Task: estimate the r2SCAN meta-GGA result for Ac$_2$H$_2$SeS in P-3m1.
Answer: number of electrons in occupied 6d states per Ac atom 1.8, number of electrons in occupied 5f states per Ac atom 0.4, occupied Ac 5f band center relative to the valence band maximum -1.42 eV, number of electrons in occupied 1s states per H atom 1.1, occupied H 1s band center relative to the valence band maximum -1.30 eV and number of electrons in occupied 4p states per Se atom 4.5